Simulation summary

According to DFT-r2SCAN, the (110) surface plane of monoclinic In1 O6 Ru1 Sr2 in #14 (remark: perhaps lowered by a distortion) has a surface energy γ of 1.45 J/m2.
At the DFT-r2SCAN level, the (001) surface of PrGaO3 in Pnma shows a surface energy γ of 1.48 J/m2.
According to DFT-PBEsol, the (132) surface plane of orthorhombic Mg5 Nd1 Ni1 in #63 (spin polarization neglected) has a surface energy γ of 0.96 J/m2.
At the DFT-r2SCAN level, the (001) surface plane of tetragonal Cu1 In3 P2 Te2 in #115 (remark: may be polar) shows a surface energy γ of 0.88 J/m2.
At the DFT-r2SCAN level, the (201) surface of BaMg2F6 in Pnma shows a surface energy γ of 0.62 J/m2.
According to r2SCAN+rVV10, the (0001) surface of Sr3Bi2Se6 in R-3m has a surface energy γ of 0.15 J/m2.
According to r2SCAN+rVV10, the (11-20) surface plane of hexagonal Ba1 Se3 Ta1 in #194 has a surface energy γ of 0.43 J/m2.
According to DFT-r2SCAN, the (102) surface of Ti(CO3)2 in P21/c has a surface energy γ of 0.70 J/m2.
According to r2SCAN+rVV10, the (10-10) surface of Ti3TaAl2C2 in P3m1 has a surface energy γ of 2.39 J/m2.
At the DFT-r2SCAN level, the (017) surface plane of orthorhombic Nb2 Pt3 in #71 (remark: perhaps lowered by a distortion) shows a surface energy γ of 2.40 J/m2.
At the r2SCAN+rVV10 level, the (210) surface plane of orthorhombic La5 Ru1 Sn2 in #55 (remark: perhaps lowered by a distortion) shows a surface energy γ of 1.05 J/m2.
According to DFT-r2SCAN, the (111) surface plane of rock salt SnTe has a surface energy γ of 0.23 J/m2.
At the DFT-r2SCAN level, the (100) surface of orthorhombic CaVO3 in Pnma shows a surface energy γ of 1.06 J/m2.
According to DFT-PBEsol, the (110) surface plane of tetragonal Sb2 Si1 Ti1 Zr4 in #140 has a surface energy γ of 1.57 J/m2.
At the r2SCAN+rVV10 level, the (103) surface plane of orthorhombic Al1 Sc3 Si2 in #63 shows a surface energy γ of 1.54 J/m2.
According to DFT-r2SCAN, the (100) surface plane of monoclinic Al1 Na1 O8 Ti3 in #8 has a surface energy γ of 1.08 J/m2.
According to DFT-r2SCAN, the (111) surface of Sm3InC in Pm-3m has a surface energy γ of 1.32 J/m2.
According to DFT-r2SCAN, the (001) surface plane of tetragonal Cd1 Cs1 Na1 S2 in #119 has a surface energy γ of 0.25 J/m2.
According to DFT-PBEsol, the (332) surface plane of Th3P4-type La3Te4 has a surface energy γ of 0.61 J/m2.
According to DFT-r2SCAN, the (10-11) surface of Ba12PtAu6 in R-3 has a surface energy γ of 0.39 J/m2.
At the DFT-r2SCAN level, the (31-1) surface plane of monoclinic Al1 Ce1 Co1 in #12 (spin polarization neglected) shows a surface energy γ of 1.26 J/m2.
At the r2SCAN+rVV10 level, the (210) surface plane of CuAu-ordered In0.5Ga0.5Sb shows a surface energy γ of 0.65 J/m2.
According to r2SCAN+rVV10, the (001) surface plane of monoclinic In7 Sb1 Se20 in #8 has a surface energy γ of 0.23 J/m2.
At the r2SCAN+rVV10 level, the (100) surface of AgTe2 in Pa-3 shows a surface energy γ of 0.34 J/m2.
At the DFT-r2SCAN level, the (101) surface plane of triclinic Ca16 O32 Si7 V1 in #1 (remark: may be polar) shows a surface energy γ of 1.01 J/m2.
According to DFT-r2SCAN, the (110) surface plane of α-BaAlF5 has a surface energy γ of 0.41 J/m2.
At the DFT-r2SCAN level, the (001) surface plane of orthorhombic Al1 Hf2 N1 Zr1 in #63 shows a surface energy γ of 2.03 J/m2.
According to r2SCAN+rVV10, the (0001) surface plane of rhombohedral Se1 Te7 V3 W1 in #160 has a surface energy γ of 0.18 J/m2.
At the DFT-r2SCAN level, the (101) surface plane of tetragonal Cl2 F2 Pb1 Ra1 in #99 shows a surface energy γ of 0.37 J/m2.
According to DFT-r2SCAN, the (103) surface plane of orthorhombic Ir1 Pr1 Sn2 in #71 has a surface energy γ of 0.95 J/m2.
According to DFT-r2SCAN, the (111) surface plane of orthorhombic Ge2 Pt3 in #63 has a surface energy γ of 1.18 J/m2.
At the r2SCAN+rVV10 level, the (101) surface plane of tetragonal Au1 Pr1 Sb2 in #129 shows a surface energy γ of 0.93 J/m2.